1. Ba4Pt2LiAuAs4 in Imm2, orthorhombic: GGA-PBEsol energy of mixing from Ba2PtAuAs2 and Ba2PtLiAs2 in the P-6m2 structure 1.629 meV/atom